Calculated properties

CH3CH2O adsorbed on Mo(110) precovered with 1.1 PhMe per nm² (1.75 nm² cell) was studied in r2SCAN+rVV10//rev-vdW-DF2 (remark: the same calculation in rev-vdW-DF2 missed its lab check on clean surfaces; the clean surface's cell may differ in width), where its weakening of adsorption relative to the clean surface (positive if weaker) equals 0.08 eV.
SiH3Cl* on Co/Si-terminated CoSi(100) precovered with 8.5 Cl*/nm² (1.17 nm² cell) was studied in rev-vdW-DF2 (remark: this method missed its lab check on clean surfaces; the surface itself rearranges; an adsorbed state may be short-lived; it may split as it lands; it binds differently on the clean surface), where its weakening of adsorption relative to the clean surface (positive if weaker) equals 1.29 eV.
the HCOO adsorbate on Rh(111) with an existing adlayer of 1.9 C5H4Me per nm² (1.57 nm² cell) was studied in optB88-vdW//rev-vdW-DF2 (remark: the same calculation in rev-vdW-DF2 missed its lab check on clean surfaces; the clean surface's cell may differ in width), where its weakening of adsorption relative to the clean surface (positive if weaker) equals -0.15 eV.
Ir(hfac)(CO)2 adsorbed on Ir(211) precovered with 5.5 H per nm² (1.82 nm² cell, hfac: hexafluoroacetylacetonate) was studied in rev-vdW-DF2 (remark: this method missed its lab check on clean surfaces; an adsorbed state may be short-lived), where its weakening of adsorption relative to the clean surface (positive if weaker) equals 1.31 eV.
Within r2SCAN+rVV10//rev-vdW-DF2, Si2H6 adsorbed on Si-terminated NbSi2(10-12) precovered with 6.5 Br per nm² (1.53 nm² cell) (remark: the same calculation in rev-vdW-DF2 missed its lab check on clean surfaces; the surface itself rearranges; an adsorbed state may be short-lived; it may split as it lands; it binds differently on the clean surface) is found to have a weakening of adsorption relative to the clean surface (positive if weaker) of 0.66 eV.
Within r2SCAN+rVV10//rev-vdW-DF2, Cu(P(CH3)3)(acac) adsorbed on Al-terminated θ-CuAl2(001) precovered with 8.2 O per nm² (1.83 nm² cell, acac: acetylacetonate) (remark: the same calculation in rev-vdW-DF2 missed its lab check on clean surfaces; the surface itself rearranges; the layer rearranges into a lower form than its reference; it may split as it lands; a bond is so stretched that an adsorbate may be little more than its pieces; the search may have missed a lower arrangement of the layer; it binds differently on the clean surface) is found to have a weakening of adsorption relative to the clean surface (positive if weaker) of -0.41 eV.
HI on C2H5-precovered Ru(0001) (5.9 C2H5/nm²) (1.02 nm² cell) was studied in r2SCAN+rVV10//rev-vdW-DF2 (remark: the same calculation in rev-vdW-DF2 missed its lab check on clean surfaces; an adsorbed state may be short-lived; it binds differently on the clean surface), where its weakening of adsorption relative to the clean surface (positive if weaker) equals 0.60 eV.